Simulation summary

Si–O bond cleavage in Si(CH3)3-OSi(OH)3 (silylated oxide or low-k film cluster model) by HF2⁻ in aqueous solution, 3 further explicit waters, etchant at 1 mol/L, associative path; ωB97M-V/SMD//B3LYP-D4 (remark: this method missed its lab check); ΔG of the reactant complex vs. separated reactants (25 °C) 10.5 kJ mol⁻¹; ΔG of the adduct intermediate with respect to the separate reactants at 25 °C 84.7 kJ mol⁻¹; ΔG_PC relative to isolated reactants (T = 25 °C) 14.6 kJ mol⁻¹